Computed values

With r2SCAN, we obtain for VNi2B4 (Immm) an interband part of Im ε(ω) at a photon energy of 0.5 eV of 38, an interband part of Im ε(ω) at a photon energy of 0.75 eV of 33, an interband part of Im ε(ω) at a photon energy of 1 eV of 32, an interband part of Im ε(ω) at a photon energy of 1.25 eV of 29, an interband part of Im ε(ω) at a photon energy of 1.5 eV of 21 and an interband part of Im ε(ω) at a photon energy of 2 eV of 22.